{"formula": "wurtzite GaN", "sg": "P63mc", "case": "Cd on Ga's site next to a vacancy of N, charge +2", "xc": "r²SCAN", "remark": "such values missed their lab check", "initial-state N 1s binding-energy shift from the perfect crystal (mean over 2 atoms 2.6 Å from the defect's centre, the lower in value of 2 sorts there) [eV]": 0.29, "initial-state N 1s binding-energy shift from the perfect crystal (one atom 2.6 Å from the defect's centre, the higher in value of 2 sorts there) [eV]": 0.37, "initial-state N 1s binding-energy shift from the perfect crystal (one atom 3.3 Å from the defect's centre) [eV]": 1.11, "initial-state N 1s binding-energy shift from the perfect crystal (mean over 2 atoms 3.4 Å from the defect's centre) [eV]": 1.12, "initial-state N 1s binding-energy shift from the perfect crystal (mean over 2 atoms 3.8 Å from the defect's centre) [eV]": 1.08, "initial-state N 1s binding-energy shift from the perfect crystal (mean over 2 atoms 4.0 Å from the defect's centre) [eV]": 1.13}